First-principles data

When substitutional Ba on the Hf site paired with a F interstitial in monoclinic HfO$_2$ in P2$_1$/c (charge 0, spin 1/2, about C1 symmetry, nucleus: O with 3 Hf at 2.05 to 2.16 Å and 1 O at 2.33 Å, 2.33 Å from the atom with the most spin) is calculated with DD-PBE0 on HSE06 geometries (remark: a lower, rearranged state exists), the isotropic ¹⁷O hyperfine constant A$_{iso}$ is -32.8 MHz, the ¹⁷O anisotropic hfi parameter (A∥ − a)/2 is -32.0 MHz, the ¹⁷O quadrupole coupling constant is -2.53 MHz and the net unpaired spin inside the atomic Voronoi polyhedron is 0.191 electrons.